Simulation summary

Stillinger-Weber (force field) gives Zn3HgSSeTe2 in Fmm2 a bulk modulus of 67 GPa.

PBEsol gives Ti2PtPdGa2 in P-6m2 a bulk modulus of 170 GPa.

PET-MAD-S 1.6 (machine-learned potential) gives Si8C2SnGe5 in Fmm2 a bulk modulus of 93 GPa.

EAM (force field) gives Ni$_{5}$Pd$_{2}$CoFe in No. 8 a bulk modulus of 154 GPa.

PBEsol predicts that PbZr$_{2}$O$_{2}$ in No. 139 has a bulk modulus of 133 GPa.

PBEsol gives LuLiS$_{2}$ in No. 166 a bulk modulus of 55 GPa.

PET-OMat-S (machine-learned potential) predicts that V12GeAs3 in Fm-3 has a bulk modulus of 167 GPa.

PET-OMAD-S (machine-learned potential) gives AgCu$_{3}$Hf$_{4}$Ge$_{8}$ in No. 121 a bulk modulus of 121 GPa.